Formula	System	Theory	Remark	Reactant-state energy measured from the separated neutral dangling bond, H2 in vacuum and a hole at the valence band maximum of germanium [eV]
Ge dangling bond with three Ge back-bonds in the near-interface region of Ge(001) covered by GeO2	1.5 Å into the Ge from interface 2, total charge +1, reaction: Ge-H + H in a bond of the channel → bare Ge + H2	DFT (r2SCAN)	one path at one site in one model; the reactants have a lower arrangement; not checked against measurements	0.65
near-interface Ge dangling bond (back bonds: 2 Ge, 1 O) in SiO2 on Ge(001)	0.6 Å into the Ge from interface 1, total charge +1, reaction: Ge-H + H in a bond of the channel → bare Ge + H2	hybrid DFT (HSE06)	one path at one site in one model; an end point may not be fully relaxed; not checked against measurements	0.03